Computed values

formula  symmetry  system  functional  result
FeB-type MnB  Pnma  (001) surface, 6.1 Å film  PBEsol  vacuum work function 4.90 eV
NaInS2  R-3m  (11-20) facet, 7.6 Å thick film  HSE06@PBE  E_vac − E_CBM 3.12 eV
RbKZn2F6  Fm-3m  -  PET-MAD-S 1.6 (machine-learned potential)  K_0 83 GPa
In3Ga2P4As  R3m  -  PBE  a 4.119 Å; lattice constant c 50.65 Å; theoretical density 4.570 g/cm3; average distance from each atom to its closest neighbor 2.489 Å; closest atom–atom distance 2.382 Å